DFT results

Ti5Rh6Ga (Immm) / DFT (r2SCAN) / minimum Rh–Ga interatomic distance: 2.60 angstrom / minimum Ti–Rh interatomic distance: 2.63 angstrom
C₁₀H₂₂PPt (P-1, No. 2) / r²SCAN+rVV10 / minimum C–H interatomic distance: 1.08 angstrom / C–C nearest-neighbor distance: 1.43 angstrom / minimum C–P interatomic distance: 1.88 angstrom / minimum Pt–C interatomic distance: 2.10 angstrom
PdZnZr (Cmcm, No. 63) / DFT (r2SCAN) / Zn–Zn nearest-neighbor distance: 2.64 angstrom / minimum Pd–Zn interatomic distance: 2.72 angstrom / minimum Zr–Pd interatomic distance: 2.77 angstrom
Ge₃Li₂MnO₈ (R-3m, No. 166) / r²SCAN+U / minimum Ge–O interatomic distance: 1.89 angstrom / minimum Li–O interatomic distance: 1.92 angstrom / minimum Mn–O interatomic distance: 2.16 angstrom
Ba₂CoCu₃O₁₂Sr₂ (Pm, No. 6) / DFT (r2SCAN) / minimum Co–O interatomic distance: 1.84 angstrom / minimum Cu–O interatomic distance: 1.93 angstrom / minimum Sr–O interatomic distance: 2.64 angstrom / minimum Ba–O interatomic distance: 2.72 angstrom
Au₂SrZn₅ (Immm, No. 71) / DFT (r2SCAN) / minimum Au–Zn interatomic distance: 2.55 angstrom / minimum Sr–Au interatomic distance: 3.26 angstrom
Zr5NiSb3 (P63/mcm) / DFT (r2SCAN) / minimum Zr–Ni interatomic distance: 2.63 angstrom / Zr–Zr nearest-neighbor distance: 2.89 angstrom / minimum Zr–Sb interatomic distance: 2.95 angstrom
Ho5Pt4 (Pnma) / DFT (r2SCAN) / Pt–Pt nearest-neighbor distance: 2.77 angstrom / minimum Ho–Pt interatomic distance: 2.79 angstrom
Ir₂Sr₄Zn₃ (C2/m, No. 12) / DFT (r2SCAN) / minimum Ir–Zn interatomic distance: 2.52 angstrom / minimum Sr–Ir interatomic distance: 2.94 angstrom
Ba₃Rh₂Sn₄ (C2/m, No. 12) / DFT (r2SCAN) / minimum Rh–Sn interatomic distance: 2.60 angstrom / minimum Ba–Rh interatomic distance: 3.48 angstrom / minimum Ba–Sn interatomic distance: 3.60 angstrom
FePtRhV (Pmmm, No. 47) / DFT (r2SCAN) / minimum Fe–Pt interatomic distance: 2.65 angstrom / minimum V–Rh interatomic distance: 2.65 angstrom
Ca₂GdMoO₆ (P2₁/c, No. 14) / r²SCAN+U / minimum Mo–O interatomic distance: 1.91 angstrom / minimum Gd–O interatomic distance: 2.26 angstrom / minimum Ca–O interatomic distance: 2.30 angstrom
NaYbMnO3 (Cmcm) / r²SCAN+U / minimum Mn–O interatomic distance: 1.92 angstrom / minimum Yb–O interatomic distance: 2.20 angstrom / minimum Na–O interatomic distance: 2.46 angstrom
NaPuH2Br8 (P-1) / r²SCAN+rVV10 / minimum H–Br interatomic distance: 1.44 angstrom / minimum Pu–Br interatomic distance: 2.67 angstrom / minimum Na–Br interatomic distance: 2.89 angstrom
C13H13NOS (P21) / r²SCAN+rVV10 / minimum C–H interatomic distance: 1.08 angstrom / minimum C–O interatomic distance: 1.22 angstrom / C–C nearest-neighbor distance: 1.34 angstrom / minimum C–N interatomic distance: 1.38 angstrom / minimum C–S interatomic distance: 1.77 angstrom
LiCoP2O7 (P1) / r²SCAN+U / minimum P–O interatomic distance: 1.50 angstrom / minimum Co–O interatomic distance: 1.96 angstrom / minimum Li–O interatomic distance: 2.04 angstrom
AgAl₆Ca (P4/mmm, No. 123) / DFT (r2SCAN) / Al–Al nearest-neighbor distance: 2.56 angstrom / minimum Ag–Al interatomic distance: 2.62 angstrom / minimum Ca–Al interatomic distance: 3.28 angstrom
BCFeZr (P4/nmm, No. 129) / DFT (r2SCAN) / minimum B–C interatomic distance: 1.53 angstrom / minimum Fe–B interatomic distance: 2.12 angstrom / minimum Zr–C interatomic distance: 2.22 angstrom
SrPdCuGa (R3m) / DFT (r2SCAN) / minimum Pd–Ga interatomic distance: 2.53 angstrom / minimum Cu–Ga interatomic distance: 2.54 angstrom / minimum Sr–Cu interatomic distance: 3.01 angstrom
CrO₈PaSi₂ (I-4m2, No. 119) / r²SCAN+U / minimum Si–O interatomic distance: 1.61 angstrom / minimum Cr–O interatomic distance: 2.11 angstrom / minimum Pa–O interatomic distance: 2.17 angstrom
Br₈Cs₃W (Cmc2₁, No. 36) / r²SCAN+U+rVV10 / minimum W–Br interatomic distance: 2.54 angstrom / Br–Br nearest-neighbor distance: 3.04 angstrom / minimum Cs–Br interatomic distance: 3.42 angstrom
PtV₁₁ (Immm, No. 71) / DFT (r2SCAN) / V–V nearest-neighbor distance: 2.50 angstrom / minimum V–Pt interatomic distance: 2.63 angstrom
CuMgSn₂Sr (I-4m2, No. 119) / DFT (r2SCAN) / minimum Cu–Sn interatomic distance: 2.77 angstrom / minimum Mg–Sn interatomic distance: 2.77 angstrom / minimum Sr–Sn interatomic distance: 3.53 angstrom
Ba₆Pt₃Sb (P2₁/m, No. 11) / DFT (r2SCAN) / minimum Ba–Pt interatomic distance: 3.08 angstrom / minimum Ba–Sb interatomic distance: 3.53 angstrom